First-principles data

chlorinated monoclinic HfO2(-111), with 9.2 Cl per nm², ligand transfer Cl* + Hdmae → dmae* + HCl (dmae = 2-dimethylaminoethoxide), which hands dmae to a top Hf atom (originally bonded to 4 O and 3 Cl), 1.31 nm² cell by r2SCAN+rVV10 (remark: includes the strain of a crowded layer) → zero-point correction to the activation barrier (from the adsorbed state) -0.16 eV, zero-point correction to the transition-state energy (relative to the separated reactants) -0.09 eV, zero-point correction to the adsorption energy before reaction 0.07 eV
titanium diboride (P6/mmm, hexagonal), N bound to the Ti vacancy by r2SCAN+rVV10 on rescaled r2SCAN geometries (remark: not checked against measurements) → log10 of the vacancies per host atom needed to trap half of the N (100 °C) -27.0, log10 of the vacancies per host atom needed to trap half of the N (400 °C) -15.2, log10 of the vacancies per host atom needed to trap half of the N (800 °C) -9.7
fluorinated monoclinic ZrO2(-111), with 18.0 F per nm², ligand transfer F* + AlCl(CH3)2 → Cl* + AlF(CH3)2, which hands Cl to a top Zr atom (originally bonded to 5 F and 3 O; already with 1 Cl in place of as many F), 1.33 nm² cell by transition-state theory on rev-vdW-DF2//r2SCAN+rVV10 (remark: r2SCAN+rVV10 missed its lab check on barriers; a lower path may exist; the products lie above the transition state; the starting surface has a lower form; the surface is metastable, as it has a lower form) → log10 of the rate of crossing the barrier in s⁻¹ (from the gas at 1 Torr, per free site, 250 °C) 2.1, log10 of the rate of crossing the barrier in s⁻¹ (from the gas at 1 Torr, per free site, 350 °C) 1.6, log10 of the rate constant of crossing the barrier in s⁻¹ (from the adsorbed state, 150 °C) 2.7, log10 of the rate constant of crossing the barrier in s⁻¹ (from the adsorbed state, 250 °C) 4.5, log10 of the rate constant of crossing the barrier in s⁻¹ (from the adsorbed state, 350 °C) 5.8
amorphous In-Ga mixed oxide with a molar In-to-Ga ratio of 2:1, Ga atom (neighbours O at 1.82, 1.82, 1.89 and 1.89 Å; nearest metal In at 3.14 Å; 2.32 Å from the defect) at interstitial H (charge +1; as a hydroxyl; nearest metals Ga at 2.3 Å, In at 2.4 Å, Ga at 2.6 Å, In at 3.0 Å and In at 3.4 Å) by r2SCAN (remark: not checked against measurements; a learned potential made the glass; without the cell's charged background, about 0.2 eV higher per unit of positive charge; with the core hole its sign may differ) → initial-state Ga 1s binding-energy shift (relative to its element's mean in the defect-free film) 0.11 eV, initial-state Ga 1s binding-energy shift (relative to the same atom without the defect) 0.25 eV
amorphous In-Ga-Zn oxide (In:Ga:Zn = 4:1:1), O atom (bonded to 2 In and 1 Zn; 2.53 Å from the defect) at an O vacancy holding two H (charge +2; as one H on metal and a hydroxyl; the missing O was bonded to 3 In; nearest metals In at 2.1 Å, In at 2.1 Å, In at 2.2 Å, In at 3.0 Å and In at 3.5 Å) by HSE06 on r2SCAN geometries (remark: such values missed their lab check; a learned potential made the glass; the structure isn't a minimum in HSE06) → quadrupole coupling C_Q of ¹⁷O 6.75 MHz
alpha-cristobalite SiO₂ (101) surface carrying 4.9 × 10¹⁴ single silanols/cm², band of the O-H stretch of weakly hydrogen-bonded OH bonded to Si (the higher in wavenumber of 2 such; one mode per cell) at the reacting site before the step O-HfI3* + H → O-HfI2* + HI (earlier: HfI4 binds at O-H and loses I as HI), 1.6 nm² cell by r2SCAN+rVV10 (remark: such values missed their lab check in r2SCAN+rVV10) → harmonic wavenumber 3713 cm-1, harmonic wavenumber with D in place of H 2704 cm-1
ZnF2(110) with one added ZnF2 unit, ligand transfer F* + Al(CH3)3 → CH3* + AlF(CH3)2, which hands CH3 to the added Zn atom (originally bonded to 5 F), 1.65 nm² cell by ωB97M-V//r2SCAN+rVV10 (remark: r2SCAN+rVV10 missed its lab check on barriers; a surface atom is also pulled from its site; no saddle was found; the barrier from the intact adsorbed state is unknown) → overall barrier (largest rise from any state to a later one, desorption included) 2.09 eV
cubic aluminium antimonide, Ba-on-Al substitution by DD-RSH-CAM (remark: this method missed its lab check on levels) → zero phonon line (electron capture at charge 0) 1.06 eV
lattice diffusion of In in Ir by RPBE (remark: the same calculation in r2SCAN missed its lab check) → migration barrier of the pair of substitutional In and a vacancy on Ir sites 2.46 eV
one Cd atom on a substrate-free GaSe single layer with an isolated Se vacancy in the uppermost Se plane, where it lands from below by r2SCAN+rVV10 → Bader charge of Cd 0.04 e, Hirshfeld moment of Cd 0.00 μB, net spin moment 0.0 μB, shortest Cd-Se distance 3.74 Å
amorphous InGaZnO₄ surface with 6.9 OH groups per nm², band of the O-H stretch of hydrogen-bonded OH bonded to In and Zn (mixed with the O-H stretch of hydrogen-bonded OH bonded to two Zn; one mode per cell) at the reacting site before the step O-H* + O-SiH2(NEt2)* → (O)2SiH2* + HNEt2 (earlier: SiH2(NEt2)2 binds at O-H and loses NEt2 as HNEt2), 1.2 nm² cell by r2SCAN+rVV10 (remark: one small patch, and a learned potential made the glass) → mean length of the stretching bonds 0.970 Å, Cartesian force constant between the bond's two atoms (along the bond) 46.2 eV/Å², share of the named motion in the band 55 %, hydrogen-bond length from H to O 2.05 Å
reaction 2 Ru(Me-amd)2(CO)2(g) + 3 SiH4(g) → Ru2Si3(s) + 4 CH3NCCH2(g) + 4 HCN(g) + 4 CO(g) + 12 H2(g), Me-amd: N,N'-dimethylacetamidinate by ωB97M(2) with measured sublimation enthalpies and rev-vdW-DF2's formation energy of the solid (remark: the same calculation in ωB97M-V missed its lab check) → reaction enthalpy at 298 K 11.51 eV
cobalt monoaluminide (Pm3̄m, cubic), in uniaxial strain normal to (100), lateral lattice held by r2SCAN (remark: run without spin, though a magnetic state lies lower at the highest stress) → lowest phonon frequency (over a small supercell's wavevectors without the translations, negative if imaginary, at 18% tensile strain) 2.95 THz, lowest phonon frequency (over a small supercell's wavevectors without the translations, negative if imaginary, at 27% tensile strain) 1.04 THz
AlN(101̄0) with 1 ML NH₂ atop surface Al and 1 ML H atop surface N (one per site), band of the rock of NH2 bonded to Al (mixed with the Al-N stretch of NH2 bonded to Al; 2 modes per cell) at the reacting site after the step N-H* + MoO2Cl2 → N-MoO2Cl* + HCl, 0.9 nm² cell by r2SCAN+rVV10 (remark: the product may have lower forms) → harmonic wavenumber (intensity-weighted mean) 756 cm-1, harmonic wavenumber with D in place of H 585 cm-1
Ga DB backed by three N atoms near the interface of SiO₂ with the polar faces of GaN, 0.7 Å into the GaN from interface 1, the Ga face, (0001), of GaN against SiO2, total charge 0, reaction: among the atoms of Ga-F + H2O, a step that breaks Ga-O, Ga-F and O-H and forms Ga-O, Ga-O and F-H by RPBE (remark: one path at one site in one model; an end point may not be fully relaxed; may include a change elsewhere in the stack; not checked against measurements) → energy of the initial state relative to the neutral passivated site alone and H2O in the gas -0.74 eV
lattice diffusion of Mo in Cu by PBEsol (remark: the same calculation in r2SCAN missed its lab check) → migration barrier of the pair of substitutional Mo and a vacancy on Cu sites 0.96 eV
F on O's site in amorphous Ga2O3, Fermi level at the conduction band minimum, against ½F2 and ½O2 by DD-PBE0 (remark: a learned potential made the glass; not checked against measurements) → standard deviation over sites of the formation energy (charge +1) 0.34 eV
amorphous Ga-Zn mixed oxide with a molar Ga-to-Zn ratio of 1:5, Zn atom (bonded to 4 O; 3.48 Å from the defect) at an O vacancy (charge +2; the missing O was bonded to 1 Ga and 2 Zn; nearest metals Zn at 1.8 Å, Zn at 1.8 Å, Ga at 2.9 Å, Zn at 3.1 Å and Zn at 3.5 Å) by r2SCAN (remark: not checked against measurements; a learned potential made the glass; without the cell's charged background, about 0.2 eV higher per unit of positive charge; with the core hole its sign may differ) → initial-state Zn 1s binding-energy shift (relative to its element's mean in the defect-free film) -0.20 eV, initial-state Zn 1s binding-energy shift (relative to the same atom without the defect) -0.11 eV
amorphous Si₂N₂O with NH₂, OH and NH surface densities of 1.7, 3.4 and 3.4 nm⁻², respectively, etch step (*NH)(*O)SiF2 + HF(g) → (*NH)SiF3 + *OH (HF breaking the Si-O back bond, with a neighbouring group of the surface as the proton's relay; once the site has reacted with 1 HF), at the Si that starts bonded to F at 1.58, F at 1.60, O at 1.62 and N at 1.68 Å, whose 1.62 Å bond breaks, 1.18 nm² cell by r2SCAN+rVV10 (remark: not checked against measurements; one patch of a glass that a learned potential made; one site of one small amorphous model; the surface is metastable, as it has a lower form) → adsorption energy before reaction (negative if bound) -1.03 eV, reaction energy (from the separated reactants to the product, at the best site found) -0.74 eV
trigonal tellurium (P3₁21, trigonal), interstitial Mn by r2SCAN+rVV10 → Bader charge of the Mn atom (defect charge +2) 0.94 e, Bader charge of the Mn atom (defect charge +1) 0.85 e
SiH₂I₂ on the Si-terminated (111) surface of NiSi₂ precovered with 6.1 I/nm², 1.15 nm² cell by rev-vdW-DF2 → net Bader charge on the adsorbate 0.00 e, work function change on adsorption -0.15 eV, highest harmonic wavenumber of the adsorbate 2186 cm-1
transition state for the gas-phase protolysis reaction Pt(CH₃)₂(CO)₂ + HBr → Pt(CH₃)Br(CO)₂ + CH₄, singlet path by ωB97X-D3(BJ) → Pt-C distance (breaking bond) 2.24 Å, Pt-C Mayer bond order (breaking bond) 0.56, H-Br distance (breaking bond) 1.80 Å, H-Br Mayer bond order (breaking bond) 0.49, Pt-Br distance (forming bond) 3.05 Å, Pt-Br Mayer bond order (forming bond) 0.19
amorphous In-Zn mixed oxide with a molar In-to-Zn ratio of 5:1, O atom (neighbours Zn at 1.90 Å (which has 4 O), In at 2.14 Å (5 O), In at 2.17 Å (6 O), In at 2.48 Å (7 O); 3.91 Å from the defect) at an O vacancy holding one H (charge -1; as H on metal; the missing O was bonded to 3 In; nearest metals In at 1.9 Å, In at 2.0 Å, In at 3.4 Å, In at 3.5 Å and Zn at 3.5 Å) by HSE06 on r2SCAN geometries (remark: such values missed their lab check; a learned potential made the glass; it may ionize in a larger cell; metals trap two of the electrons, and in HSE06 such forms are almost never as stable as charge +1) → quadrupole coupling C_Q of ¹⁷O 2.79 MHz, field-gradient asymmetry η 0.29
4H-carborundum, Be-Mg pair (Be_Si–Mg_Si), 4H polytype, charge 0, spin 1, on the hexagonal site of Si and the hexagonal site of Si, about C1 symmetry, nucleus: C with 4 Si at 1.88 to 1.90 Å, 2.91 Å from the atom with the most spin by r2SCAN on HSE06 geometries (remark: may be spin-contaminated) → net spin on the atom (in its Voronoi cell) 0.090 electrons
α-aluminum(III) oxide, Hf-H pair (Hf_Al–Hᵢ), net spin 0 μB at charge +2 and 1 μB at charge +1, in a metastable form at charge +2 by DD-r2SCAN (remark: one charge is never the lowest (negative U); the pair isn't bound at some charges; one vibration describes it poorly; such values missed their lab check) → Huang Rhys factor (charge +2, from the geometry of charge +1) 38, effective phonon energy (charge +2, along the +2/+1 configuration coordinate) 138 meV, Huang Rhys factor (charge +1, from the geometry of charge +2) 36, effective phonon energy (charge +1, along the +2/+1 configuration coordinate) 58 meV, emission width at 0 K (electron capture at charge +2) 0.59 eV, emission width at 0 K (hole capture at charge +1) 0.71 eV
(001)-oriented polar orthorhombic Hf₀.₅Zr₀.₅O₂ (space group Pca2_1) between short-circuited titanium-terminated TiN(111) electrodes, 8 cation planes thick, ordered alloy, rock-salt TiN strained to fit the film, abrupt single-domain model, polarization counted from cubic fluorite, with 1 O removed for each outermost cation at its top interface, polarized away from the top interface by LDA on r2SCAN+rVV10 geometries (remark: not checked against measurements; the film became distorted at an interface; the reference film became distorted at an interface) → shift of the top interface's electron barrier from the stoichiometric interface's 0.15 eV
carbon (Fd3̄m, cubic), helium interstitial at the 90° Shockley partial, Burgers vector 1/6⟨112⟩, line along ⟨110⟩, glide plane (111), core structure: glide set, with the double-period reconstruction, one defect per 10.1 Å of line by r2SCAN → distance from He to its nearest atom (in the bulk, charge 0) 1.60 Å, Löwdin charge of He (in the bulk, charge 0) 0.12 e, relaxation volume (in the bulk, charge 0) 4.3 Å³
wurtzite gallium mononitride, Ge-Mn pair (Ge_Ga–Mn_Ga), charge 0, spin 5/2, about C1 symmetry, nucleus: Ga with 4 N at 1.91 to 1.96 Å, 3.18 Å from the atom with the most spin, the higher in isotropic coupling's size of 2 such by DD-PBE0 on HSE06 geometries → quadrupole coupling eQVzz/h of ⁶⁹Ga -9.31 MHz, net spin on the atom (in its Voronoi cell) 0.008 electrons
pre-reactive complex of the gas-phase protonolysis reaction RuOF₄ + CH₃CH(CH₃)OH -> RuO(CH₃CH(CH₃)O)F₃ + HF, singlet by ωB97X-D3(BJ) → H-F distance (bond that the reaction forms) 2.22 Å, H-F Mayer bond order (bond that the reaction forms) 0.00
dissociation of adsorbed BI₃ into adsorbed BI₂ and I on Mo(321) by rev-vdW-DF2 (remark: this method missed its lab check; an adsorbate has partly split; the saddle is mainly another motion than the bond's breaking; a reactant or product has no intact minimum; further bonds break past the saddle) → activation barrier from the adsorbed reactant 0.19 eV
shorted Hf₀.₅Zr₀.₅O₂-based FeCAP (Pca21 phase, (001) orientation) with CoSi₂(001) electrodes terminated by silicon, 8 cation planes thick, ordered alloy, fluorite-type CoSi2 strained to fit the film, abrupt single-domain model, polarization counted from cubic fluorite, with 1/2 N added for each outermost cation at its top interface, polarized toward the top interface by r2SCAN+rVV10 (remark: the same calculation in HSE06 missed its lab check; the electrode is strained by up to 5.1%) → electron barrier (interface that the polarization points away from) 1.46 eV, electron barrier (interface that the polarization points toward) 0.99 eV, hole barrier (interface that the polarization points away from) 3.13 eV, hole barrier (interface that the polarization points toward) 3.60 eV
Cl segregated at the Σ5 (210)[001] symmetric tilt grain boundary in fcc Au, substituting on the most open Au site, one solute atom per 0.76 nm² by r2SCAN (remark: this method missed its lab check) → segregation energy from a substitutional site in bulk Au (negative if bound) -0.80 eV